Li₃PS₄ in Pmn2₁; r2SCAN meta-GGA; linear pressure coefficient of Eg -11.9 meV/GPa; calculated dE_g/d ln V 0.40 eV; calculated derivative of the smallest direct gap with respect to ln V 0.50 eV; B 33.7 GPa
TaNbW₄ in C2/m; r2SCAN meta-GGA; DOS(EF) (with SOC) 0.42 per eV per atom; cohesive energy Ec including the spin-orbit interaction 7.46 eV per atom
NaGeVSe₃ in P2₁/m; r2SCAN+rVV10; centroid of the occupied Se 4p PDOS (E_VBM = 0) -3.20 eV
BaSn2Bi in Cmcm; r2SCAN+rVV10; zz component of the Ba electric-field-gradient tensor in its principal axis system -2.97 ×10²¹ V/m²; EFG asymmetry (Ba) 0.61; magnitude of the Ba quadrupole coupling constant 16.9 MHz; highest nuclear quadrupole resonance frequency of barium 8.98 MHz; zz component of the Sn electric-field-gradient tensor in its principal axis system -15.5 ×10²¹ V/m²; EFG asymmetry (Sn) 0.57
Hf₂BBi in R-3m; r2SCAN meta-GGA; number of 5d electrons per hafnium atom in filled states 2.9; occupied Hf 5d band centre relative to EF -2.70 eV; number of 2p electrons per boron atom in filled states 2.7; occupied B 2p band centre relative to EF -2.46 eV; number of 6s electrons per bismuth atom in filled states 1.7; occupied Bi 6s band centre relative to EF -11.67 eV
Zr6RuO in P-1; r2SCAN meta-GGA; cell volume per atom 19.2 Å³/atom
Sr₂CaPt₄Sb₃ in P-4m2, 121Sb Mössbauer spectrum; r2SCAN meta-GGA; average Mössbauer isomer shift (IS) referenced to InSb 1.69 mm/s
Zr₃RhSe in Cmcm; r2SCAN meta-GGA; small-sphere absorption in water over the 400–700 nm range 17 μm²/μm³; small-sphere absorption in water over the 700–1350 nm range 4.6 μm²/μm³
Mn₃InSb₅ in P6/mmm; r2SCAN meta-GGA; fractional change in magnetic moment per fractional change in volume 0.58
PbAc₂S₄ in I-42d; r2SCAN+rVV10; number of 3p electrons per sulfur atom in filled states 4.6; centroid of the occupied S 3p PDOS (E_VBM = 0) -1.61 eV
C₉H₁₃NOS₂ in P2₁/m; r2SCAN+rVV10; mean Bader atomic volume of carbon 8.0 Å3; mean Bader atomic volume of hydrogen 6.4 Å3; mean Bader atomic volume of oxygen 17.6 Å3; mean Bader atomic volume of nitrogen 10.7 Å3; mean Bader atomic volume of sulfur 28.4 Å3
FePtPaO₆ in P-31c; r2SCAN+U shifted to the HSE06 gap; photon energy hν at the 1 per micron onset of direct absorption 2.95 eV; calculated excess of the optical onset over the energy gap 0.12 eV; photon energy hν at the 10 per micron onset of direct absorption 3.25 eV; direct optical absorption coefficient α at λ = 589 nm 0.00 per μm; theoretical maximum power conversion efficiency of a 0.5 μm thick solar cell from direct absorption 5.5 %
Ga2BiAs in P-4m2; r2SCAN+rVV10; bulk modulus B0 56 GPa
Zr₂Fe₂Al in Immm; r2SCAN meta-GGA; bulk modulus B0 117 GPa
CuCo3Pd2Se8 in R3m; r2SCAN meta-GGA; magnetization M 0.00 μB/atom
Zr₂NiAu₃Al₂ in P3m1; r2SCAN meta-GGA; cell volume per atom 17.5 Å³/atom